DFT results

SCAN+rVV10 predicts that CsBrF2 in P63/mmc has a computed band gap of 3.62 eV.
r2SCAN+SOC predicts that BiGa5Sr5 in P-6m2, #187 has a density of states within about 0.4 eV of the Fermi level of 0.257 states/eV per atom.
PBEsol gives the (010) surface plane of SiU in Pnma, #62 (5.2 Å slab) a density of states within about 0.2 eV of the Fermi level of 2.024 states/eV per atom and a spin polarisation near the Fermi level of 31.85 %.
HSEsol gives a neutral Al-on-As antisite (site 3 of 5) in In2Al3As5 in Cm (30-atom cell) a computed widest gap near the Fermi level of 0.669 eV and a largest spin moment on one atom of 0.187 μB.
HSE06 predicts that a (10-10)-oriented film of In3PtSn2Y3 (around 13 Å in thickness, indices relative to the ordered structure's axes, outermost Sn exchanged for Si) has a density of states within about 0.2 eV of the Fermi level of 0.278 states/eV per atom.
PBEsol predicts that a neutral B interstitial in W3MoN4 in Pmn21 (32-atom cell, from the pure elements) has a formation energy of 2.41 eV.
HSEsol gives Sn substituting for In in Ti6In2N in P4/mmm (1 in 8) a density of states within about 0.4 eV of the Fermi level of 0.788 states/eV per atom.
PET-OMat-S (machine-learned potential) gives CoNi3Pt3 in Imm2, #44 a formation energy of -0.06 eV/atom.